Calculated properties

[HSE06] Zn2Mg2BaGe2 (space group R-3m), (11-20) face, film 4.5 angstroms in thickness (remark: doubtful: this k-mesh is coarse for a metal): ionization energy = 3.57 eV